Simulation summary

AlZnRhHf (F-43m) by r²SCAN => unscreened free-carrier plasma energy ħω_p 1.92 eV, lowest plasmon energy 15.41 eV, onset of interband transitions 0.92 eV, quasi-static Q_LSPR (−ε1/ε2) at 633 nm 0.03, solar absorptance αs (opaque) 46 %, visible light transmittance of a 10 nm film 32 %
Sn4PtPd2 (C2/m) by r²SCAN => unscreened free-carrier plasma energy ħω_p 5.26 eV, minimum unscreened ħω_p over polarizations 4.10 eV, lowest plasmon energy 14.59 eV, quasi-static Q_LSPR (−ε1/ε2) at 633 nm 0.31, solar absorptance αs (opaque) 34 %, visible light transmittance of a 10 nm film 23 %
Sr2Pd3Cu (R-3m) by r²SCAN => unscreened free-carrier plasma energy ħω_p 3.91 eV, minimum unscreened ħω_p over polarizations 3.77 eV, lowest plasmon energy 7.86 eV, solar absorptance αs (opaque) 45 %, visible light transmittance of a 10 nm film 26 %, hyperbolic bandwidth 0.00 eV
GaCrIr2 (P4/mmm) by r²SCAN => unscreened free-carrier plasma energy ħω_p 4.45 eV, minimum unscreened ħω_p over polarizations 3.93 eV, lowest plasmon energy 16.29 eV, solar absorptance αs (opaque) 40 %, visible light transmittance of a 10 nm film 20 %, hyperbolic bandwidth 0.00 eV
Ba3Pt8Zn (R3m) by r²SCAN => unscreened free-carrier plasma energy ħω_p 3.56 eV, minimum unscreened ħω_p over polarizations 3.48 eV, lowest plasmon energy 11.68 eV, solar absorptance αs (opaque) 46 %, visible light transmittance of a 10 nm film 22 %, hyperbolic bandwidth 0.00 eV
MgTiNiPt (F-43m) by r²SCAN => unscreened free-carrier plasma energy ħω_p 1.83 eV, minimum unscreened ħω_p over polarizations 1.77 eV, lowest plasmon energy 14.02 eV, quasi-static Q_LSPR (−ε1/ε2) at 633 nm 0.06, solar absorptance αs (opaque) 42 %, visible light transmittance of a 10 nm film 29 %
Zn2Rh3W (P4/mmm) by r²SCAN => unscreened free-carrier plasma energy ħω_p 6.06 eV, minimum unscreened ħω_p over polarizations 4.82 eV, lowest plasmon energy 20.44 eV, quasi-static Q_LSPR (−ε1/ε2) at 633 nm 0.08, solar absorptance αs (opaque) 36 %, visible light transmittance of a 10 nm film 19 %
PuUN2 (R-3m) by r²SCAN => unscreened free-carrier plasma energy ħω_p 2.37 eV, minimum unscreened ħω_p over polarizations 2.17 eV, lowest plasmon energy 16.02 eV, solar absorptance αs (opaque) 54 %, visible light transmittance of a 10 nm film 33 %, hyperbolic bandwidth 0.00 eV